Formula, Space group, System, Functional, Remark, Result
Ag2InGaO4, R-3m, 1 + 1 superlattice, mBEEF, doubtful, mh* (harmonic average over directions) 0.890 m_e
In3GaSbPAs2, Cm, -, DFT (LDA), without LO-TO splitting, maximum zone-center phonon frequency (no LO-TO splitting) 318 cm^-1
Ag2Na3H5, C2/m, on the lattice of K2Na3H5, DFT-PBEsol, -, lowest zone-center optical phonon frequency (negative if imaginary) -606.4 cm^-1; mean high-frequency relative permittivity 5.379; isotropically averaged refractive index n(λ → ∞) 2.319
Ti2CoAl3, P4/mmm, at the lattice parameters of Mn2CoAl3, DFT-PBEsol, -, density of electronic states g(E) within roughly 0.2 eV on either side of the Fermi level 0.717 states/eV per atom